DFT results

formula, space group, system, method, result
HfMoSn2S8, C2/m, at 2 GPa, HSE06, density of states within about 0.4 eV of the Fermi energy 0.220 states/eV per atom
tetragonal PdCoSi, P4/nmm, -, r2SCAN, atomic volume 12.5 Å³ per atom